| crystal | method | C-H distance in the transition state (breaking bond) [Å] | magnitude of the transition state's imaginary frequency (rigid slab) [cm-1] | net Bader charge on the adsorbate in the transition state [e] | zero-point correction to the forward barrier [eV] |
|---|---|---|---|---|---|
| HCHO(ads) → HCO(ads) + H(ads) on the Ru(10-15) surface | rev-vdW-DF2 | 1.60 | 576 | -0.45 | -0.12 |